{"compound": "SrCa4CdSe6", "space_group": "C2/m, No. 12", "system": "-3.6% biaxial strain in the (010) plane, other dimensions held", "method": "r²SCAN0", "theoretical smallest direct gap [eV]": 4.153}